Simulation summary

- O6RuV3 (space group R3m, no. 160): GGA-PBE (remark: doubtful) average Ru-site bond length (3 nearest neighbors) 1.943 Å